RuV<sub>15</sub> (Pm-3m, #221), neutral vacancy on the vanadium sublattice (v<sub>V</sub>) (site 3 of 4), 32-atom supercell; HSE06; density of states within about 0.4 eV of the Fermi level 1.034 states/eV per atom
Cu<sub>8</sub>Ag (R-3, #148); PET-MAD-S 1.6 (machine-learned potential); shear modulus (Hill average) 46.63 GPa; Young's modulus (Hill average) 124.8 GPa; elastic constant C11 206.7 GPa; elastic constant C12 93.29 GPa; elastic constant C13 83.36 GPa; elastic constant C33 218.7 GPa
delafossite CoPdO<sub>2</sub> (R-3m, #166), substitutional cadmium impurity at the cobalt site (Cd<sub>Co</sub>), 1 out of 7; r²SCAN; lattice constant a 2.892 Å; lattice constant c 17.85 Å; mean distance from the doped site to its 6 nearest neighbours 2.167 Å; change in volume per atom 5.019 %
AlFe<sub>2</sub>B<sub>2</sub> (P4/mbm, #127), (101) facet, 8.8 Å thick layer; HISS (remark: doubtful: it includes the strain energy of another functional's geometry); surface energy 2.89 J/m²
Nb<sub>3</sub>S<sub>4</sub> (P6<sub>3</sub>/m, #176), substitutional iridium impurity at the niobium site (Ir<sub>Nb</sub>), 1 out of 12; HSE06 (remark: doubtful: it includes the strain energy of another functional's geometry); substitution energy 3.29 eV
SrMnSi (P4/nmm); r²SCAN+rVV10; net magnetic moment 0.81 μB per atom
BaSr15 (P4/mmm), neutral Sr vacancy (site 3 of 7), 32-atom cell; r²SCAN; density of states within about 0.4 eV of the Fermi level 1.293 states/eV per atom
Zn<sub>2</sub>CdO<sub>3</sub> (P2<sub>1</sub>, #4), neutral oxygen self-interstitial (O<sub>i</sub>), 24-atom supercell; GW (G0W0 from PBEsol); theoretical widest gap near the Fermi level 1.223 eV; theoretical gap between filled and empty levels 1.223 eV
Sn<sub>3</sub>Nb<sub>2</sub>S<sub>10</sub> (C2/m, #12), 2D sheet, 1 ML; vdW-DF-cx; electron affinity 5.72 eV
AlInPSb (P3m1, #156), substitutional bismuth impurity at the antimony site (Bi<sub>Sb</sub>), with 11.1% bismuth; LDA; density of states within about 0.4 eV of the Fermi level 0.141 states/eV per atom
Zr2Si (I4/mcm), Cd substituting for Si, 25% Cd; HSEsol; density of states within about 0.4 eV of the Fermi level 0.538 states/eV per atom
CdCs<sub>2</sub>F<sub>4</sub> (I4/mmm, #139); r²SCAN (remark: doubtful); hole mass (harmonic mean over directions) 1.077 m_e
PtK<sub>2</sub>Sb<sub>2</sub> (Cmcm, #63); HISS; theoretical smallest direct gap 1.328 eV
Ni3V2O8 (Cmce), Fe substituting for Ni (site 2 of 2), 1 in 6; vdW-DF-cx (remark: doubtful: it includes the strain energy of another functional's geometry); substitution energy -0.71 eV
SnInCu<sub>6</sub> (P-6m2, #187), (11-20) facet, 13.6 Å thick layer; HSE06; work function 4.27 eV
SnFrTe<sub>3</sub> (P-1, #2); HSE06; theoretical widest gap near the Fermi level 1.467 eV; theoretical gap between filled and empty levels 1.467 eV
Co<sub>12</sub>NbTa<sub>3</sub> (Im-3m, #229); MACE-MPA-0 (machine-learned potential); bulk modulus 240 GPa
GaInTi<sub>6</sub>Se (F-43m, #216); vdW-DF-cx (remark: doubtful: it includes the strain energy of another functional's geometry); formation energy -0.33 eV per atom
Al<sub>7</sub>Mg<sub>2</sub>Ca<sub>3</sub>, (100) surface slab, around 14 Å in thickness, indices relative to the ordered structure's axes, outermost Al exchanged for Sn; HSE06 (remark: doubtful: a label or description may not fit the structure that was computed); density of states within about 0.2 eV of the Fermi level 0.343 states/eV per atom
Fe<sub>3</sub>As (P6<sub>3</sub>/mmc, #194); r²SCAN+rVV10; net magnetic moment 2.05 μB per atom
Al<sub>2</sub>Ag<sub>2</sub>Co (I4mm, #107), substitutional indium impurity at the aluminum site (In<sub>Al</sub>) (12-fold site), 1 out of 10; LDA (remark: doubtful: it includes the strain energy of another functional's geometry); substitution energy 0.54 eV
As2O3 (C2), Sn substituting for As, 1 in 12; rVV10; net spin moment of the cell 1 μB; largest spin moment on one atom 0.132 μB
Sn<sub>2</sub>Ag<sub>4</sub>Se<sub>5</sub> (C2/m, #12), substitutional bismuth impurity at the tin site (Bi<sub>Sn</sub>), 1 out of 6; HSE06 (remark: doubtful: it includes the strain energy of another functional's geometry); substitution energy -0.15 eV
Al<sub>2</sub>PdFe (P4/mmm, #123); PBEsol; formation energy -0.68 eV per atom